formation of PtH(CH$_{3}$)(PF$_{3}$)$_{3}$ from Pt(PF$_{3}$)$_{3}$ and CH$_{4}$ by gas-phase oxidative addition by PW6B95-D3(BJ)//ωB97X-D3(BJ) (remark: the same calculation in ωB97M-V missed its lab check on transition metals' reaction enthalpies; the path may end in a higher isomer of the product) => reaction enthalpy at 298 K 88.2 kJ/mol
protonolysis reaction Sn(CH$_{3}$)$_{4}$(g) + CH$_{3}$SH(g) → Sn(CH$_{3}$S)(CH$_{3}$)$_{3}$(g) + CH$_{4}$(g) by PW6B95-D3(BJ)//ωB97X-D3(BJ) => reaction enthalpy at 298 K -87.5 kJ/mol
gas-phase addition reaction of CrO$_{2}$Cl$_{2}$ with NH$_{3}$ giving CrO(NH$_{2}$)(OH)Cl$_{2}$ by PBE0-D3(BJ)//ωB97X-D3(BJ) (remark: not checked against measurements; spin-contaminated; hybrids probably favor this open-shell state too much) => reaction enthalpy at 298 K 21.7 kJ/mol
the gas-phase oxidative addition Ru(tmm)(CO)2 + GeH4 → RuH(GeH3)(tmm)(CO)2, tmm: trimethylenemethane by PBE0-D3(BJ)//ωB97X-D3(BJ) (remark: the same calculation in ωB97M-V missed its lab check on transition metals' reaction enthalpies; a species has a lower, rearranged form; the bond is only partly broken in the product) => reaction enthalpy at 298 K -111.4 kJ/mol
the gas-phase protolysis RuCl4 + H2O2 → Ru(OOH)Cl3 + HCl by ωB97M-V//ωB97X-D3(BJ) (remark: this method missed its lab check on transition metals' reaction enthalpies; a ground state's spin is unsure) => reaction enthalpy at 298 K -6.0 kJ/mol, Gibbs energy of reaction at 100 °C and 1 bar -4.4 kJ/mol, Gibbs energy of reaction at 200 °C and 1 bar -4.2 kJ/mol, Gibbs energy of reaction at 300 °C and 1 bar -4.2 kJ/mol, Gibbs energy of reaction at 400 °C and 1 bar -4.4 kJ/mol
gas-phase MoO$_{2}$I$_{2}$ + (CH$_{3}$)$_{3}$CNH$_{2}$ ⟶ MoO$_{2}$((CH$_{3}$)$_{3}$CNH)I + HI by PW6B95-D3(BJ)//ωB97X-D3(BJ) (remark: the same calculation in ωB97M-V missed its lab check on transition metals' reaction enthalpies) => reaction enthalpy at 298 K 19.7 kJ/mol
gas-phase ligand exchange Ti(N(CH3)2)2Cl2 + BH3 → TiH(N(CH3)2)Cl2 + BH2N(CH3)2 by CCSD(T)//ωB97X-D3(BJ) (remark: not checked against measurements) => reaction enthalpy at 298 K -30.2 kJ/mol
gas-phase reaction Hf(N(CH$_{3}$)$_{2}$)4 + CH$_{3}$OH → Hf(N(CH$_{3}$)$_{2}$)3(CH$_{3}$O) + HN(CH$_{3}$)$_{2}$ by PW6B95-D3(BJ)//ωB97X-D3(BJ) (remark: the same calculation in ωB97M-V missed its lab check on transition metals' reaction enthalpies) => reaction enthalpy at 298 K -71.2 kJ/mol
gas-phase reaction NiCl2 + SiH4 → NiHCl + SiH3Cl by CCSD(T)//PBE0-D3(BJ) (remark: not checked against measurements; the program warned about an electronic state; a large T1 diagnostic) => reaction enthalpy at 298 K 65.6 kJ/mol
gas-phase protolysis Pt(CH3)2CpI + HI → Pt(CH3)CpI2 + CH4 by PBE0-D3(BJ)//ωB97X-D3(BJ) (remark: the same calculation in ωB97M-V missed its lab check on transition metals' reaction enthalpies) => reaction enthalpy at 298 K -101.6 kJ/mol
protonolysis reaction SiH$_{2}$Cl$_{2}$(g) + CH$_{3}$CH$_{2}$OH(g) → SiH$_{2}$ClOCH$_{2}$CH$_{3}$(g) + HCl(g) by r²SCAN-D4//ωB97X-D3(BJ) => reaction enthalpy at 298 K -16.1 kJ/mol
reaction Rh(hfac)(CO)$_{2}$ + HI → RhI(CO)$_{2}$ + Hhfac in the gas phase, Hhfac: hexafluoroacetylacetone (enol), hfac: hexafluoroacetylacetonate by PBE0-D3(BJ)//ωB97X-D3(BJ) (remark: the same calculation in ωB97M-V missed its lab check on transition metals' reaction enthalpies) => reaction enthalpy at 298 K 43.8 kJ/mol
gas-phase oxidative addition Ru(C2H5)Cp(CO) + HF → RuH(C2H5)CpF(CO) by r²SCAN-D4//ωB97X-D3(BJ) (remark: the same calculation in ωB97M-V missed its lab check on transition metals' reaction enthalpies; a species has a lower, rearranged form; the path may end in a higher isomer of the product) => reaction enthalpy at 298 K 4.0 kJ/mol
gas-phase reaction CpRh(C4H6) + CH$_{3}$SH → Rh(CH$_{2}$CHCHCH$_{2}$)(CH$_{3}$S) + C5H6 by ωB97M-V//ωB97X-D3(BJ) (remark: this method missed its lab check on transition metals' reaction enthalpies) => reaction enthalpy at 298 K 128.0 kJ/mol, Gibbs energy of reaction at 100 °C and 1 bar 123.6 kJ/mol, Gibbs energy of reaction at 200 °C and 1 bar 122.5 kJ/mol, Gibbs energy of reaction at 300 °C and 1 bar 121.5 kJ/mol, Gibbs energy of reaction at 400 °C and 1 bar 120.6 kJ/mol
bimolecular gas-phase exchange W(CH3)6 + AlCl3 → W(CH3)5Cl + Al(CH3)Cl2 by r²SCAN-D4//ωB97X-D3(BJ) (remark: not checked against measurements) => reaction enthalpy at 298 K -18.4 kJ/mol
protonolysis reaction MoOCl$_{3}$(g) + HCOOH(g) → MoO(HCOO)Cl$_{2}$(g) + HCl(g) by CCSD(T)//ωB97X-D3(BJ) (remark: the same calculation in ωB97M-V missed its lab check on transition metals' reaction enthalpies) => reaction enthalpy at 298 K -30.5 kJ/mol